## reaction Ru(dmbd)(CO)3* → Ru(dmbd)(CO)2* + CO* on Al-terminated RuAl(100) precovered with 16.1 H per nm², 1.61 nm² cell, dmbd: 2,3-dimethylbutadiene
harmonic transition-state theory on optB88-vdW//rev-vdW-DF2 results
remark: the same calculation in rev-vdW-DF2 missed its lab check on clean surfaces' barriers; the barrier may be too high, as the path starts above the reactants' lowest state; the saddle has no imaginary mode on a rigid slab; may be too fast, as any rise to the separated fragments isn't counted
log10 of the rate constant of the forward reaction in s⁻¹ at 200 °C: 3.2
log10 of the rate constant of the forward reaction in s⁻¹ at 300 °C: 4.8
log10 of the rate constant of the forward reaction in s⁻¹ at 400 °C: 6.0
log₁₀ of the reaction probability per gas-surface collision at 300 °C, without blocking by the layer: 0.0

## the reaction H2O* + O* → 2 OH* on Ni-terminated δ-Ni2Si(100) (axes b < a < c) precovered with 15.3 Si per nm², 1.05 nm² cell
harmonic transition-state theory on optB88-vdW//rev-vdW-DF2 results
remark: the same calculation in rev-vdW-DF2 missed its lab check on clean surfaces' barriers; a lower minimum lies just before the saddle
common logarithm of the rate constant of the forward reaction in s⁻¹ per site, at 200 °C and unit coverages: 13.0
common logarithm of the rate constant of the forward reaction in s⁻¹ per site, at 300 °C and unit coverages: 13.1
common logarithm of the rate constant of the forward reaction in s⁻¹ per site, at 400 °C and unit coverages: 13.1

## the reaction CH3CH2OH* → CH2CH2OH* + H* on Ir(111) precovered with 2.5 Me-amd per nm², 1.61 nm² cell, Me-amd: N,N'-dimethylacetamidinate
harmonic transition-state theory on RPBE//rev-vdW-DF2 results
log10 of the rate constant of the forward reaction in s⁻¹ at 200 °C: -2.1
log10 of the rate constant of the forward reaction in s⁻¹ at 300 °C: 0.4
log10 of the rate constant of the forward reaction in s⁻¹ at 400 °C: 2.1
base-10 logarithm of the per-site reverse rate constant in s⁻¹ at 300 °C and unit coverages: 9.2

## reaction Ru(cod)(CO)3* → Ru(cyclo[CCH2CH2CHCHCH2CH2CH])(CO)3* + H* on Ru(0001) precovered with 7.5 CO per nm², 1.59 nm² cell, cod: 1,5-cyclooctadiene
harmonic transition-state theory on rev-vdW-DF2 results
remark: this method missed its lab check on clean surfaces' barriers; a ligand is bound by another atom than usual; may be too fast, as any rise to the separated fragments isn't counted
log10 of the rate constant of the forward reaction in s⁻¹ at 200 °C: 8.4
log10 of the rate constant of the forward reaction in s⁻¹ at 300 °C: 9.1
log10 of the rate constant of the forward reaction in s⁻¹ at 400 °C: 9.6

## reaction Hf(CH3O)(MeCp)* → Hf(MeCp)* + CH3O* on Si-terminated HfSi(210) (axes b < c < a)
harmonic transition-state theory on rev-vdW-DF2 results
remark: this method missed its lab check on barriers
log10 of the rate constant of the forward reaction in s⁻¹ at 200 °C: -4.8
log10 of the rate constant of the forward reaction in s⁻¹ at 300 °C: -1.7
log10 of the rate constant of the forward reaction in s⁻¹ at 400 °C: 0.6
base-10 logarithm of the per-site reverse rate constant in s⁻¹ at 300 °C and unit coverages: 6.2

## elementary step MoOCl4* + Al* ⟶ MoOCl3* + AlCl* on Al-precovered Mo(110) at 14.3 Al per nm², 1.12 nm² of surface per periodic cell
harmonic transition-state theory on r2SCAN+rVV10//rev-vdW-DF2 results
remark: the same calculation in rev-vdW-DF2 missed its lab check on clean surfaces' barriers; it may split as it lands; only an estimate, as no saddle converged; may be too fast, as any rise to the separated fragments isn't counted
common logarithm of the rate constant of the forward reaction in s⁻¹ per site, at 200 °C and unit coverages: 2.3
common logarithm of the rate constant of the forward reaction in s⁻¹ per site, at 300 °C and unit coverages: 4.2
common logarithm of the rate constant of the forward reaction in s⁻¹ per site, at 400 °C and unit coverages: 5.6

## the reaction Ti(CH3CH(CH3)O)* → Ti(CH3CH(CH2)O)* + H* on Si/Ti-terminated C54-TiSi2(131) (axes a < b < c)
harmonic transition-state theory on r2SCAN+rVV10//rev-vdW-DF2 results
remark: the same calculation in rev-vdW-DF2 missed its lab check on barriers; the barrier may be too low, as DFT didn't follow the whole path
log10 of the rate constant of the forward reaction in s⁻¹ at 200 °C: 7.3
log10 of the rate constant of the forward reaction in s⁻¹ at 300 °C: 8.2
log10 of the rate constant of the forward reaction in s⁻¹ at 400 °C: 8.8
base-10 logarithm of the per-site reverse rate constant in s⁻¹ at 300 °C and unit coverages: 9.8

## the reaction SiHN(C(CH3)(NCH3))(CH3)* → Me-amd* + SiH* on Co/Si-terminated CoSi2(110), Me-amd: N,N'-dimethylacetamidinate
harmonic transition-state theory on RPBE//rev-vdW-DF2 results
remark: the barrier may be too low, as DFT didn't follow the whole path; an earlier saddle may be higher
log10 of the rate constant of the forward reaction in s⁻¹ at 200 °C: 10.9
log10 of the rate constant of the forward reaction in s⁻¹ at 300 °C: 11.3
log10 of the rate constant of the forward reaction in s⁻¹ at 400 °C: 11.7
base-10 logarithm of the per-site reverse rate constant in s⁻¹ at 300 °C and unit coverages: 2.3

## adsorbed CH3NC(CH2)N → adsorbed CH3NC(CH)N + adsorbed H on θ-CuAl2(101) with Al/Cu termination
harmonic transition-state theory on optB88-vdW//rev-vdW-DF2 results
remark: the same calculation in rev-vdW-DF2 missed its lab check on barriers
log10 of the rate constant of the forward reaction in s⁻¹ at 200 °C: 3.0
log10 of the rate constant of the forward reaction in s⁻¹ at 300 °C: 4.8
log10 of the rate constant of the forward reaction in s⁻¹ at 400 °C: 6.1
base-10 logarithm of the per-site reverse rate constant in s⁻¹ at 300 °C and unit coverages: 2.9

## the reaction Al(CH3)3Cl* → Al(CH3)3* + Cl* on Al/Cu-terminated η2-CuAl(001) (axes b < c < a)
harmonic transition-state theory on rev-vdW-DF2 results
remark: this method missed its lab check on barriers; the saddle has no imaginary mode on a rigid slab; an earlier saddle may be higher
log10 of the rate constant of the forward reaction in s⁻¹ at 200 °C: 10.5
log10 of the rate constant of the forward reaction in s⁻¹ at 300 °C: 10.6
log10 of the rate constant of the forward reaction in s⁻¹ at 400 °C: 10.7
base-10 logarithm of the per-site reverse rate constant in s⁻¹ at 300 °C and unit coverages: 8.5

## CHCCHCH(O)CCHC(ads) → CHCCH(O)CHCCH(ads) + C(ads) on Rh(100)
harmonic transition-state theory on RPBE//rev-vdW-DF2 results
log10 of the rate constant of the forward reaction in s⁻¹ at 200 °C: 2.6
log10 of the rate constant of the forward reaction in s⁻¹ at 300 °C: 4.5
log10 of the rate constant of the forward reaction in s⁻¹ at 400 °C: 5.8
base-10 logarithm of the per-site reverse rate constant in s⁻¹ at 300 °C and unit coverages: -3.0

## cleavage of Si2H6* into SiH3SiH2* and H* on the (100) face of Co/Si-terminated CoSi predosed with 3.2 Me-amd per square nanometre, 1.56 nm² cell, Me-amd: N,N'-dimethylacetamidinate
harmonic transition-state theory on RPBE//rev-vdW-DF2 results
remark: it may split as it lands; the layer has a lower arrangement that the search missed; the reactant is unbound in this method, so this means little
log10 of the rate constant of the forward reaction in s⁻¹ at 200 °C: 12.1
log10 of the rate constant of the forward reaction in s⁻¹ at 300 °C: 12.4
log10 of the rate constant of the forward reaction in s⁻¹ at 400 °C: 12.5

## reaction Ni(tmeda)Cl2* → NiCl2* + tmeda* on Al/Ni-terminated NiAl(110) precovered with 7.3 CH3 per nm², 1.64 nm² cell, tmeda: tetramethylethylenediamine
harmonic transition-state theory on rev-vdW-DF2 results
remark: this method missed its lab check on clean surfaces' barriers; DFT didn't follow the whole path; may be too fast, as any rise to the separated fragments isn't counted
log10 of the rate constant of the forward reaction in s⁻¹ at 200 °C: 4.9
log10 of the rate constant of the forward reaction in s⁻¹ at 300 °C: 6.3
log10 of the rate constant of the forward reaction in s⁻¹ at 400 °C: 7.3

## reaction Zr(CH3O)(MeCp)2(CH3)* → Zr(MeCp)2(CH3)* + CH3O* on Si-terminated ZrSi2(021) (axes c < a < b)
harmonic transition-state theory on rev-vdW-DF2 results
remark: this method missed its lab check on barriers; an earlier saddle may be higher; only an estimate, as no saddle converged
log10 of the rate constant of the forward reaction in s⁻¹ at 200 °C: 2.9
log10 of the rate constant of the forward reaction in s⁻¹ at 300 °C: 4.4
log10 of the rate constant of the forward reaction in s⁻¹ at 400 °C: 5.5
base-10 logarithm of the per-site reverse rate constant in s⁻¹ at 300 °C and unit coverages: -0.1
common logarithm of the reaction probability per molecule striking the surface from the gas at 300 °C: -3.2

## ZrF4* + AlI3* → AlFI3* + ZrF3* over Al-terminated ZrAl3(110) in the D0_23 structure
harmonic transition-state theory on optB88-vdW//rev-vdW-DF2 results
remark: the same calculation in rev-vdW-DF2 missed its lab check on barriers; close to its periodic image, so may depend on the cell's size; further bonds break past the saddle
common logarithm of the rate constant of the forward reaction in s⁻¹ per site, at 200 °C and unit coverages: -0.8
common logarithm of the rate constant of the forward reaction in s⁻¹ per site, at 300 °C and unit coverages: 1.8
common logarithm of the rate constant of the forward reaction in s⁻¹ per site, at 400 °C and unit coverages: 3.7
base-10 logarithm of the per-site reverse rate constant in s⁻¹ at 300 °C and unit coverages: 13.1

## N2H4* + I* → NH2NH* + HI* step on the (111) surface of Cu
harmonic transition-state theory on rev-vdW-DF2 results
remark: this method missed its lab check on barriers; the path's real top is probably higher; a lower minimum lies just before the saddle; only an estimate, as no saddle converged
common logarithm of the rate constant of the forward reaction in s⁻¹ per site, at 200 °C and unit coverages: -4.3
common logarithm of the rate constant of the forward reaction in s⁻¹ per site, at 300 °C and unit coverages: -1.3
common logarithm of the rate constant of the forward reaction in s⁻¹ per site, at 400 °C and unit coverages: 0.8